{"compound": "hydroxylated α-cristobalite SiO₂(101) (single silanols, 4.9 OH/nm²)", "system": "C atom (in C5H5MgO3; bonded to H, 2 C and Mg) of the adsorbed product of the step O-Mg(C5H5)* + O3 → O-Mg(C5H5O3)* (earlier: MgCp2 binds at O-H and loses Cp as CpH), surface coverage 0.61 nm⁻²", "method": "r²SCAN+rVV10", "remark": "the product may have lower forms", "bond length C-H [Å]": 1.09, "shortest bond length C-C [Å]": 1.47, "longest bond length C-C [Å]": 1.52, "bond length C-Mg [Å]": 2.19, "height above the adsorbate-free surface's top heavy atom [Å]": 1.8}
{"compound": "amorphous Al2O3 with 7.2 OH per nm²", "system": "C atom (in C16H41N4Ta; bonded to 3 H and C; one of 9 alike) of reacted Ta(NtBu)(NEt2)3 (turned into C16H41N4Ta (with H2 from the slab, on O)), coverage 0.45 per nm²", "method": "r²SCAN+rVV10", "remark": "one small patch, and a learned potential made the glass; the surface is metastable, as it has a lower form; other products may be lower", "bond length C-H [Å]": 1.09, "bond length C-C [Å]": 1.54, "height above the adsorbate-free surface's top heavy atom [Å]": 5.1}